At the SOGGA level, Cs2CdCl2Br2 (#139) (remark: without LO-TO splitting) shows a highest-frequency Γ mode without LO–TO splitting of 218 1/cm.